Simulation summary

r2SCAN gives VMn$_2$AuO$_4$ (#47) an electronic DOS in a window of about ±0.2 eV centered on the Fermi energy of 0.344 states/eV per atom, a spin polarization P close to the Fermi level of 58.10 % and a max. atomic spin moment m$_s$ of 4.472 Bohr magnetons.

PBEsol predicts that Ti2N (R-3m) has an electronic DOS in a window of about ±0.2 eV centered on the Fermi energy of 0.785 states/eV per atom and an average band velocity magnitude at E$_F$ of 3.100 10⁵ m/s.

PBEsol gives rock-salt LaTe (Fm-3m) (+0.75% biaxial strain in the (110) plane) an electronic DOS in a window of about ±0.2 eV centered on the Fermi energy of 0.684 states/eV per atom, an average band velocity magnitude at E$_F$ of 6.482 10⁵ m/s, a strain energy per atom of 1.037 meV per atom and an average in-plane stress (tensile positive) of 0.691 GPa.

r2SCAN predicts that NbTaN$_2$ (#164) has an electronic DOS in a window of about ±0.2 eV centered on the Fermi energy of 0.173 states/eV per atom.

PBE predicts that AlSb (#166) has an electronic DOS in a window of about ±0.2 eV centered on the Fermi energy of 0.548 states/eV per atom and an average band velocity magnitude at E$_F$ of 12.92 10⁵ m/s.

LAK gives Sn$_2$CuAg$_5$ (#6) (remark: doubtful: the k-mesh, or the interpolation on it, may be too coarse) an electronic DOS in a window of about ±0.2 eV centered on the Fermi energy of 0.235 states/eV per atom.

revPBE gives rock salt HfN (#225) (-1.6% biaxial strain parallel to (001)) an electronic DOS in a window of about ±0.2 eV centered on the Fermi energy of 0.309 states/eV per atom, an average band velocity magnitude at E$_F$ of 10.63 10⁵ m/s, a strain energy per atom of 12.20 meV per atom and an average in-plane stress (tensile positive) of -10.80 GPa.

WC gives Os$_2$ReYSi$_2$ (#65) (remark: doubtful) an electronic DOS in a window of about ±0.2 eV centered on the Fermi energy of 0.719 states/eV per atom.

WC gives AlGaV$_4$B$_4$ (#65) an electronic DOS in a window of about ±0.2 eV centered on the Fermi energy of 0.931 states/eV per atom.

PBEsol gives MoZrHf$_2$N$_4$ (#156) an electronic DOS in a window of about ±0.2 eV centered on the Fermi energy of 0.397 states/eV per atom.

PBE gives SnCuF$_6$ (#148) (+2% uniaxial deformation along [0001]) an electronic DOS in a window of about ±0.2 eV centered on the Fermi energy of 0.517 states/eV per atom, a spin polarization P close to the Fermi level of -100 % and a max. atomic spin moment m$_s$ of 0.756 Bohr magnetons.

MS2 gives Si$_4$C$_3$Ge (#25) (6 GPa) an electronic DOS in a window of about ±0.2 eV centered on the Fermi energy of 0.116 states/eV per atom.

PBE gives a free-standing 2D crystal of ReMoS$_2$Se$_2$ (isotropic in-plane strain of +0.8%) an electronic DOS in a window of about ±0.2 eV centered on the Fermi energy of 0.553 states/eV per atom, a strain energy per atom of 1.171 meV per atom and a mean in-plane 2D stress (positive = tensile) of 0.725 N/m.

rSCAN predicts that MoSn2S6 (C2/m) has an electronic DOS in a window of about ±0.2 eV centered on the Fermi energy of 0.293 states/eV per atom, a spin polarization P close to the Fermi level of 45.42 % and a max. atomic spin moment m$_s$ of 1.351 Bohr magnetons.

PBE gives Ag$_6$O$_2$ClI (#123) (same cell size and shape as Na$_6$O$_2$ClI) (remark: doubtful) an electronic DOS in a window of about ±0.2 eV centered on the Fermi energy of 0.103 states/eV per atom.

PBEsol gives Zn$_2$SSe (#166) an electronic DOS in a window of about ±0.2 eV centered on the Fermi energy of 0.200 states/eV per atom.